formula & symmetry & system & method & remark & result \\
\hline
La2PtZn3Ga4 & P-4m2 & - & HSEsol & - & density of states within about 0.4 eV of the Fermi energy 0.366 states/eV per atom \\
FeAl5Cd & Ama2 & - & WC & - & density of states within about 0.4 eV of the Fermi energy 0.339 states/eV per atom \\
tetragonal Pt14HfMg & P4/mmm & point defect Hf(Pt)⁰ (site 1 of 5), 32-atom supercell & DFT (PBEsol) & - & density of states within about 0.4 eV of the Fermi energy 0.968 states/eV per atom \\
SrCuO2 & Cmcm & Zn substituting for Cu, 1 in 8 & r2SCAN meta-GGA & - & density of states within about 0.4 eV of the Fermi energy 0.207 states/eV per atom \\
Re3P4 & P-1 & neutral P vacancy (next to 1 P and 4 Re), 35-atom cell & DFT (PBEsol) & - & density of states within about 0.4 eV of the Fermi energy 0.433 states/eV per atom \\
Pt4NiAu & P4/mmm & - & OFR2 & - & density of states within about 0.4 eV of the Fermi energy 1.099 states/eV per atom; spin polarisation of the electronic states near the Fermi level -12.81 %; maximum site-projected spin moment 0.892 μB \\
trigonal TaSi2 & P3_112 & point defect Sn(Si), on 1 of 18 sublattice sites & OFR2 & - & density of states within about 0.4 eV of the Fermi energy 0.300 states/eV per atom \\
tetragonal VTi2HfN4 & P4mm & - & HSE06 hybrid DFT & - & density of states within about 0.4 eV of the Fermi energy 0.401 states/eV per atom \\
rhombohedral Sb & R-3m & point defect Hf(Sb), on 1 of 54 sublattice sites & r²SCAN+D3(BJ) & doubtful & density of states within about 0.4 eV of the Fermi energy 0.279 states/eV per atom \\
TaNb6C2N5 & P-6m2 & Pb substituting for Nb (site 1 of 3), 5.56% Pb & DFT (PBEsol) & - & density of states within about 0.4 eV of the Fermi energy 0.379 states/eV per atom \\
orthorhombic AuPtCa2 & Amm2 & - & DFT-LDA & - & density of states within about 0.4 eV of the Fermi energy 0.380 states/eV per atom \\
Ba3Hg10In & C2/m & neutral Ba vacancy (18-fold site), 28-atom cell & r²SCAN+SOC & - & density of states within about 0.4 eV of the Fermi energy 0.471 states/eV per atom \\
tetragonal Rh2PtS4 & I4_1/amd & - & r2SCAN meta-GGA & - & density of states within about 0.4 eV of the Fermi energy 0.516 states/eV per atom \\
hexagonal Mo2ZrN3 & P6_3/mcm & - & HISS & - & density of states within about 0.4 eV of the Fermi energy 0.388 states/eV per atom \\
PtAg3 & P-6m2 & Pd substituting for Pt, 1 in 9 & HSE06 hybrid DFT & - & density of states within about 0.4 eV of the Fermi energy 0.278 states/eV per atom \\
monoclinic InRu4ScHf2 & P2/m & - & r²SCAN+SOC & - & density of states within about 0.4 eV of the Fermi energy 0.587 states/eV per atom \\
hexagonal Nb5Ge3 & - & point defect Vac(Nb)⁰ (8-fold site), 32-atom supercell & HISS & - & density of states within about 0.4 eV of the Fermi energy 0.441 states/eV per atom \\
tetragonal Al3Cu2Co2 & I4mm & point defect Cu(Al)⁰ (next to 5 Al, 5 Co and 4 Cu), 35-atom supercell & MGGAC & - & density of states within about 0.4 eV of the Fermi energy 0.431 states/eV per atom; spin polarisation of the electronic states near the Fermi level -29.31 %; net spin magnetization integrated over the cell 9.419 μB; maximum site-projected spin moment 1.267 μB \\
orthorhombic GaCu3Sr4 & Pmm2 & - & HSE06 hybrid DFT & - & density of states within about 0.4 eV of the Fermi energy 0.562 states/eV per atom \\
tetragonal RhTaZr2 & P4/mmm & - & r2SCAN meta-GGA & - & density of states within about 0.4 eV of the Fermi energy 0.839 states/eV per atom \\
TiCu9In2 & C2/m & neutral Ti-on-In antisite, 36-atom cell & r²SCAN+rVV10 & - & density of states within about 0.4 eV of the Fermi energy 0.550 states/eV per atom \\
triclinic Zn2Zr4O & P-1 & - & HSE12s & - & density of states within about 0.4 eV of the Fermi energy 0.609 states/eV per atom \\
hexagonal Al3MnY3SiGe & P-6 & - & HSE06 hybrid DFT & - & density of states within about 0.4 eV of the Fermi energy 0.335 states/eV per atom; spin polarisation of the electronic states near the Fermi level 5.64 %; maximum site-projected spin moment 3.609 μB \\
trigonal Co8WTa3 & P3m1 & point defect Ti(Ta) (next to 12 Co, 1 Ta and 3 W), on 1 of 9 sublattice sites & SG4 & - & density of states within about 0.4 eV of the Fermi energy 1.473 states/eV per atom \\
tetragonal NbTaTi2C4 & I4/mmm & point defect P(C) (next to 2 Nb, 2 Ta and 2 Ti), on 1 of 16 sublattice sites & HSE06 hybrid DFT & - & density of states within about 0.4 eV of the Fermi energy 0.226 states/eV per atom \\
rhombohedral Y8Ge3PS4 & R-3m & point defect Y(i)⁰, 32-atom supercell & TM & - & density of states within about 0.4 eV of the Fermi energy 0.275 states/eV per atom \\
tetragonal GaAgV & P4/nmm & point defect Ta(V), on 1 of 8 sublattice sites & DFT-LDA & - & density of states within about 0.4 eV of the Fermi energy 0.515 states/eV per atom \\
monoclinic Zn5PtLa6 & C2/m & point defect Pt(Zn)⁰ (next to 8 La), 36-atom supercell & r2SCAN meta-GGA & - & density of states within about 0.4 eV of the Fermi energy 0.753 states/eV per atom \\
hexagonal Zn4Rh2GeSi & P-6m2 & point defect Pt(Rh) (next to 3 Ge and 8 Zn), on 1 of 8 sublattice sites & HSE06 hybrid DFT & - & density of states within about 0.4 eV of the Fermi energy 0.142 states/eV per atom \\
orthorhombic WCo2Si2 & Fmmm & - & BEEF-vdW & - & density of states within about 0.4 eV of the Fermi energy 0.755 states/eV per atom \\
Ta6W5Mo & Immm & - & r2SCAN meta-GGA & - & density of states within about 0.4 eV of the Fermi energy 0.744 states/eV per atom \\
monoclinic Pt2S2SeTe & P2/m & point defect Vac(Te)⁰, 24-atom supercell & r2SCAN meta-GGA & - & density of states within about 0.4 eV of the Fermi energy 0.236 states/eV per atom \\